First-principles data

PBE+D3(BJ) predicts that WMo2VSe8 [P-6m2] has a length of lattice vector a of 3.280 Å, a length of lattice vector c of 25.22 Å, a density of 7.479 g/cc, a mean nearest-neighbour distance of 2.516 Å, a minimum distance from Mo to its nearest neighbors of 2.526 Å and a longest Mo bond length in the first coordination shell of 2.526 Å. SCAN predicts that orthorhombic ordered Ga₀.₂₅Al₀.₇₅Sb [Pmm2, No. 25] has a computed energy band gap of 0.00 eV.